DFT results

| crystal | space group | functional | result |
|---|---|---|---|
| TiNbO4 | P-1 | HSE06 hybrid DFT | magnitude of the largest Ti magnetic moment within atomic spheres 0.67 Bohr magnetons |
| AgMnAuO4 | Imma | HSE06 hybrid DFT | magnitude of the largest Mn magnetic moment within atomic spheres 2.60 Bohr magnetons |
| Na2AgCeBr8 | P-1 | HSE06 hybrid DFT | magnitude of the largest Ag magnetic moment within atomic spheres 0.32 Bohr magnetons; magnitude of the largest Br magnetic moment within atomic spheres 0.14 Bohr magnetons |
| orthorhombic KCuNiF6 | Ima2 | HSE06 hybrid DFT | magnitude of the largest Ni magnetic moment within atomic spheres 1.74 Bohr magnetons; magnitude of the largest Cu magnetic moment within atomic spheres 1.27 Bohr magnetons; magnitude of the largest F magnetic moment within atomic spheres 0.13 Bohr magnetons |
| tetragonal Tl2MoBr6 | I4/m | HSE06 hybrid DFT | magnitude of the largest Mo magnetic moment within atomic spheres 1.50 Bohr magnetons |
| tetragonal BiCrSnO6 | P42nm | HSE06 hybrid DFT | magnitude of the largest Cr magnetic moment within atomic spheres 2.46 Bohr magnetons |
| RbRa4O5 | C2/m | HSE06 hybrid DFT | magnitude of the largest O magnetic moment within atomic spheres 0.27 Bohr magnetons |
| LiTlCuF6 | P-31c | HSE06 hybrid DFT | magnitude of the largest Cu magnetic moment within atomic spheres 0.83 Bohr magnetons |
| triclinic C10H14Cu2N4O8 | P-1 | HSE06 hybrid DFT | magnitude of the largest Cu magnetic moment within atomic spheres 0.76 Bohr magnetons |
| monoclinic ZnCr2(PO4)2 | C2/c | HSE06 hybrid DFT | magnitude of the largest Cr magnetic moment within atomic spheres 3.16 Bohr magnetons |
| monoclinic MnHClF2 | P21/m | HSE06 hybrid DFT | magnitude of the largest Mn magnetic moment within atomic spheres 4.30 Bohr magnetons |
| tetragonal K2MgCoF6 | P4/mmm | HSE06 hybrid DFT | magnitude of the largest Co magnetic moment within atomic spheres 2.63 Bohr magnetons |
| Li4TcH6 | C2/c | HSE06 hybrid DFT | magnitude of the largest Tc magnetic moment within atomic spheres 0.43 Bohr magnetons |
| triclinic RbAg2MnCl6 | P-1 | HSE06 hybrid DFT | magnitude of the largest Mn magnetic moment within atomic spheres 4.47 Bohr magnetons; magnitude of the largest Ag magnetic moment within atomic spheres 0.21 Bohr magnetons; magnitude of the largest Cl magnetic moment within atomic spheres 0.10 Bohr magnetons |
| rhombohedral Cs2Cd3ZnF12 | R-3m | HSE06 hybrid DFT | magnitude of the largest Zn magnetic moment within atomic spheres 0.23 Bohr magnetons; magnitude of the largest F magnetic moment within atomic spheres 0.15 Bohr magnetons; magnitude of the largest Cd magnetic moment within atomic spheres 0.10 Bohr magnetons |
| monoclinic KFe3(CO3)4 | C2 | HSE06 hybrid DFT | magnitude of the largest Fe magnetic moment within atomic spheres 4.05 Bohr magnetons |